First-principles data

InAlSe2 (I-42d)
functional: GGA-PBEsol
hole effective mass m_h* harmonically averaged over directions: 0.431 m0
second-order elastic constant C11: 69.06 GPa
second-order elastic constant C12: 43.78 GPa
second-order elastic constant C13: 20.28 GPa
second-order elastic constant C33: 25.23 GPa

C₆H₄N₂Se (P2₁/c), at 3 gigapascals
functional: r²SCAN+D3(BJ)
remark: doubtful
hole effective mass m_h* harmonically averaged over directions: 4.449 m0

HgGa4As4S (R3m)
functional: HLE17
hole effective mass m_h* harmonically averaged over directions: 0.085 m0

wurtzite AlAs (P6₃mc), +2% axial strain in the [0001] direction
functional: rSCAN
hole effective mass m_h* harmonically averaged over directions: 0.312 m0
E(ε) − E(0): 4.150 meV per atom
applied uniaxial stress (σ > 0 for tension): 2.913 GPa